Calculated properties

When Cs2SnGeBr6 (space group Fm-3m) is calculated with r2SCAN+rVV10, the formation energy from the elements is -1.3 eV per atom.

We ran r2SCAN meta-GGA on hexagonal NaCa2Pd3As3 (space group P-6m2, No. 187) and found that its computed energy band gap is 0.0 eV.

We ran r2SCAN meta-GGA on Mn4CuAu (space group P4/mmm) and found that its net spin moment is 0.0 μB per atom.

We ran r2SCAN+rVV10 on Cs2HgSnTe4 (space group I-42m) and found that its density is 5.86 g cm⁻³, its decomposition energy ΔE_d (compound minus competing phases) is -25 meV atom⁻¹ and its cohesion energy is 2.70 eV per atom.

We ran r2SCAN+rVV10 on Ba4SrTl2Bi (space group I4/mcm) and found that its computed energy band gap is 0.0 eV.

When KB5O7(OH)2·H2O (space group P21/c) is calculated with HSE06 hybrid DFT, the computed minimum direct band gap is 8.16 eV.

When LiOH (space group P1) is calculated with HSE06 hybrid DFT, the computed energy band gap is 6.5 eV.

We ran r2SCAN meta-GGA on CsRbNa2O2 (space group P4mm) and found that its net spin moment is 0.0 μB per atom.

We ran HSE06 hybrid DFT on tetragonal CaCeV2O8 (space group I-4m2, No. 119) and found that its computed minimum direct band gap is 3.24 eV.

When Ti2S3 (phase not stated) is measured, the density is 3.584 g/cm³. When orthorhombic Ti2S3 (dititanium trisulfide) (space group Cmc2_1, No. 36) is calculated with r2SCAN meta-GGA, the density is 3.63 g cm⁻³, the decomposition energy ΔE_d (compound minus competing phases) is -15 meV atom⁻¹, the cohesion energy is 5.29 eV per atom and the N(E_F) is 0.47 per eV per atom.

We ran G0W0@r2SCAN on orthorhombic RbInH2 (space group Cmcm, No. 63) (start: r²SCAN) and found that its G0W0-corrected r2SCAN minimum direct band gap is 1.98 eV and its minimum direct gap minus fundamental gap from G0W0 on top of r2SCAN is 0.02 eV.

We ran r2SCAN meta-GGA on trigonal NiAuGa2 (space group P-3m1, No. 164) and found that its bulk elastic modulus is 119 GPa.

When tetragonal RbCoO2 (space group I-42d, No. 122) is calculated with r2SCAN meta-GGA, the mean atomic volume is 16 Å3/atom.

We ran r2SCAN meta-GGA on tetragonal Ti5Be4Zn (space group P4/mmm, No. 123) and found that its computed energy band gap is 0.0 eV.

We ran r2SCAN meta-GGA on monoclinic FeCr3O4(OH)4 (space group Cm, No. 8) and found that its bulk elastic modulus is 168 GPa.

When monoclinic Li2ScTa2N5 (space group C2/m, No. 12) is calculated with r2SCAN meta-GGA, the density is 7.90 g cm⁻³, the decomposition energy ΔE_d (compound minus competing phases) is 30 meV atom⁻¹ and the cohesion energy is 6.13 eV per atom.

We ran r2SCAN+U+rVV10 on monoclinic Fe(OH)3 (iron trihydroxide) (space group Cc, No. 9) and found that its site magnetic moment (max.) is 4.01 μB, its magnetisation μ_0M is 0.00 T and its E(lowest non-FM order) − E(FM) is -152 meV per magnetic atom.

We ran rev-vdW-DF2 on monoclinic Mg2(OH)3Cl (space group Pm, No. 6) and found that its net spin moment is 0.0 μB per atom.

When triclinic Na2CdO2 (space group P-1, No. 2) is calculated with r2SCAN meta-GGA, the density is 4.49 g cm⁻³, the cohesion energy is 2.95 eV per atom and the N(E_F) is 0.032 per eV per atom.

We ran r2SCAN meta-GGA on monoclinic CaCuFe2O5 (space group P2_1/m, No. 11) and found that its mean atomic volume is 10 Å3/atom.

We ran DFT (PBE) on Cr3Si-type Nb3Os and found that its net spin moment is 0.0 μB per atom.

We ran r2SCAN+U on MnCl3 (space group C2/c) and found that its density is 3.00 g cm⁻³, its decomposition energy ΔE_d (compound minus competing phases) is 79 meV atom⁻¹ and its N(E_F) is 0.07 per eV per atom.

We ran r2SCAN+U on rhombohedral Ba2Fe4Cr2O11 (space group R-3c, No. 167) and found that its computed minimum direct band gap is 2.33 eV.

We ran r2SCAN+U on monoclinic Li3Cu2FeO6 (space group C2/m, No. 12) and found that its site magnetic moment (max.) is 3.99 μB.